Calculated properties

Compound, Symmetry, System, Functional, Remark, Result, experiment
intermetallic Pd₃Au₂In₂, "R3̄m, no. 166", -, r²SCAN, -, principal EFG component V_zz at the Au site -10.5 ×10²¹ V/m²; electric field gradient asymmetry η at the gold nucleus 0.00; Au quadrupolar coupling magnitude 139 MHz; highest NQR transition frequency for Au 69.4 MHz, -
cubic ruthenium diselenide, -, structure relaxed at the r²SCAN level, G0W0@r²SCAN, -, calculated E_g 0.8 eV, band gap 0.9 eV
orthorhombic magnesium germanium nitride, "Pna2₁, no. 33", interstitial germanium, r²SCAN with HSE06 band edges, further charges may be stable, E(+4/+2) - E_VBM 1.92 eV; E_CBM - E(+4/+2) 2.22 eV, -
Sr2Pt2Au, C2/c, 197Au Mössbauer spectrum, r²SCAN, -, Au quadrupole splitting -2.75 mm/s; principal EFG component V_zz at the Au site -25.7 ×10²¹ V/m²; electric field gradient asymmetry η at the gold nucleus 0.20, -
W3Te2Se4, P-6m2, holes, r²SCAN+SOC, "The undoped crystal's own electrons and holes change the coefficient by 10 μV/K or more up to 10¹⁸ per cm³ at 600 K and up to 10¹⁹ at 900 K, and the second set's often at heavier doping and lower temperature too. Those values, of which some even have their sign reversed, hang on the gap, and on giving electrons and holes the same relaxation time. r2SCAN usually makes a gap too narrow. HSE06 gives these bands a gap of 0.77 eV", (S²σ/τ)_max at T = 300 K 2.5 ×10¹⁰ W/(m K² s); (S²σ/τ)_max at T = 600 K 9.4 ×10¹⁰ W/(m K² s); (S²σ/τ)_max at T = 900 K 18 ×10¹⁰ W/(m K² s), -
tantalum gold aluminum carbide Ta₄AuAlC₂, "P6̄m2, no. 187", 197Au Mössbauer effect, r²SCAN, -, Au quadrupole splitting -4.15 mm/s; principal EFG component V_zz at the Au site -39.1 ×10²¹ V/m²; electric field gradient asymmetry η at the gold nucleus 0.00, -
La3In5O12, Ia-3d, at 300 K, r²SCAN, -, phonon frequency below which 50% of the heat is carried for a grain size of 100 nm 50 1/cm; phonon frequency below which 90% of the heat is carried for a grain size of 100 nm 151 1/cm, -
ZB gallium arsenide, -, tantalum at the gallium position, HSE, -, E(+2/+1) - E_VBM 0.14 eV; E_CBM - E(+2/+1) 1.21 eV; E(+1/0) - E_VBM 0.56 eV; E_CBM - E(+1/0) 0.79 eV, -
sodium chromium zirconium sulfide Na₃Cr₂ZrS₆, "C2/m, no. 12", -, HSE, -, calculated E_g 0.6 eV, -
CaNiIrP2, I-4m2, -, r²SCAN, -, principal EFG component V_zz at the Ir site -5.79 ×10²¹ V/m²; electric field gradient asymmetry η at the iridium nucleus 0.00; Ir quadrupolar coupling magnitude 114 MHz; highest NQR transition frequency for Ir 57.1 MHz, -
Mg2AuGa, P21/m, -, r²SCAN, -, principal EFG component V_zz at the Au site 18.5 ×10²¹ V/m²; electric field gradient asymmetry η at the gold nucleus 0.23; Au quadrupolar coupling magnitude 245 MHz; highest NQR transition frequency for Au 124 MHz, -
strontium ruthenium fluoride SrRuF₆, "C2, no. 5", -, r²SCAN, -, Sr root mean square displacement (1D RMSD) at 298 K 0.103 angstrom; Ru root mean square displacement (1D RMSD) at 298 K 0.101 angstrom; F root mean square displacement (1D RMSD) at 298 K 0.149 angstrom, -